DFT results

| formula | symmetry | system | theory | remark | result | experiment |
|---|---|---|---|---|---|---|
| Hf2ZrSnS8 | I-42m | - | optB88-vdW | - | harmonic mean of the directional hole effective masses 0.633 m₀ | - |
| InGaAl2N4 | P3m1 | (0001)-plane biaxial strain: +2%, cell clamped out of plane | DFT (PBE) | - | harmonic mean of the directional hole effective masses 0.630 m₀; E_strain 11.44 meV atom⁻¹; mean in-plane stress (negative in compression) 7.284 GPa | - |
| W2Mo2S7Se | P3m1 | (0001) in-plane biaxial strain of +1% | DFT (PBEsol) | - | harmonic mean of the directional hole effective masses 0.777 m₀ | - |
| Sn3SSe5 | - | two-dimensional crystal, ε_biax = +1% in plane | GLLB-SC | - | harmonic mean of the directional hole effective masses 0.431 m₀ | - |
| Li2TaNbO6 | R3 | - | GLLB-SC | - | harmonic mean of the directional hole effective masses 2.615 m₀ | - |
| Cd6Se5Te | Cm | - | DFT (PBEsol) | - | harmonic mean of the directional hole effective masses 0.145 m₀ | - |
| Pb2ZrTiO6 | Pmm2 | - | DFT (PBE) | - | harmonic mean of the directional hole effective masses 0.572 m₀ | - |
| ordered GeS0.125Se0.875 | Pm | (001)-plane biaxial strain: +3%, cell clamped out of plane | DFT (PBE) | - | harmonic mean of the directional hole effective masses 0.498 m₀ | - |
| ScGe2SbTe5 | P3m1 | +0.75% biaxial strain in the (0001) plane | DFT (PBE) | - | harmonic mean of the directional hole effective masses 0.132 m₀ | - |
| GeO2 | C2/c | - | DFT (PBEsol) | doubtful | harmonic mean of the directional hole effective masses 5.359 m₀ | - |
| HfP2S6 | Fdd2 | +0.5% biaxial strain in the (001) plane | DFT (PBEsol) | - | harmonic mean of the directional hole effective masses 1.516 m₀; E_strain -0.003 meV atom⁻¹; mean in-plane stress (negative in compression) 0.080 GPa | - |
| PbSc2ZrO6 | P21/c | - | DFT (PBE) | doubtful | harmonic mean of the directional hole effective masses 2.550 m₀ | - |
| Cs2SnI6 double perovskite | - | - | DFT (PBE) | doubtful: the gap is so narrow that the bands may be inverted | harmonic mean of the directional hole effective masses 0.997 m₀ | - |
| t-Se | - | - | revPBE+D3 | - | harmonic mean of the directional hole effective masses 0.307 m₀ | hole mass 1.4 m_e (trigonal, density-of-states) |
| Na2ZnSiO4 | Pc | (001) in-plane biaxial strain of -1.2% | r2SCAN meta-GGA | doubtful | harmonic mean of the directional hole effective masses 2.981 m₀ | - |
| Ba3Al2ZrO8 | Cm | - | DFT (PBEsol) | - | harmonic mean of the directional hole effective masses 1.718 m₀ | - |
| In4Te5O | Cm | - | r2SCAN meta-GGA | doubtful | harmonic mean of the directional hole effective masses 0.873 m₀ | - |
| cubic perovskite BaTiO3 | - | - | DFT-LDA | - | harmonic mean of the directional hole effective masses 1.082 m₀ | - |
| ordered Mg0.75Cd0.25O | Cm | - | GLLB-SC | - | harmonic mean of the directional hole effective masses 2.824 m₀ | - |
| Sc3Ga2AlN6 | Cm | (100) in-plane biaxial strain of +0.8% | AM05 | - | harmonic mean of the directional hole effective masses 0.792 m₀ | - |
| Mg2GeSiN4 | Pc | uniaxial [010] strain of +1.5%, laterally clamped | DFT (PBE) | - | harmonic mean of the directional hole effective masses 1.681 m₀; E_strain 2.156 meV atom⁻¹; stress along the uniaxial loading direction (positive for tension) 4.167 GPa | - |
| ScAu2CrO4 | P-3m1 | - | DFT (PBE) | doubtful | harmonic mean of the directional hole effective masses 1.360 m₀ | - |
| ordered WS1.2Se0.8 | Cm | (001) in-plane biaxial strain of -2.4% | DFT-LDA | - | harmonic mean of the directional hole effective masses 0.751 m₀ | - |
| LuAlO3 | R-3 | - | DFT-LDA | doubtful | harmonic mean of the directional hole effective masses 1.744 m₀ | - |
| YInN2 | P21/m | - | DFT-LDA | - | harmonic mean of the directional hole effective masses 0.760 m₀ | - |
| GaSc3O6 | R3 | - | rev-vdW-DF2 | doubtful | harmonic mean of the directional hole effective masses 3.689 m₀ | - |
| monoclinic Rb2MoO4 | - | - | DFT (PBE) | - | harmonic mean of the directional hole effective masses 4.182 m₀ | - |
| hexagonal BN | - | (0001) in-plane biaxial strain of +1.5% | non-SCC DFTB+LJ (tight binding) | doubtful | harmonic mean of the directional hole effective masses 1.012 m₀ | - |
| Al3As2Sb | P3m1 | - | DFT (PBEsol) | - | harmonic mean of the directional hole effective masses 0.227 m₀; Hill shear modulus 35.02 GPa; aggregate Young's modulus Y (VRH) 88.90 GPa; elastic tensor component C11 116.7 GPa; elastic tensor component C12 40.08 GPa | - |
| Cd3Zn2S5 | R3m | -1% uniaxial strain along [11-20] | DFT (PBE) | - | harmonic mean of the directional hole effective masses 0.382 m₀; E_strain 0.522 meV atom⁻¹; stress along the uniaxial loading direction (positive for tension) -0.591 GPa | - |
| BiTaO4 | Cmmm | - | DFT (PBE) | - | harmonic mean of the directional hole effective masses 0.417 m₀ | - |
| Sc7GaN8 | P-6m2 | - | LAK | - | harmonic mean of the directional hole effective masses 0.359 m₀ | - |